## GaAs, Si_As-O_As associate, charge -1, spin 1/2, about C1 symmetry, nucleus: As with 4 Ga at 2.44 to 2.46 Å, 2.46 Å from the atom with the most spin
DD-PBE0 on HSE06 geometries results
remark: this charge is never the stable one; the isotropic part lacks core polarization
isotropic hyperfine coupling to arsenic-75: 82.5 MHz
axial component T of the As-75 hyperfine tensor (A∥ = a_iso + 2T): 14.6 MHz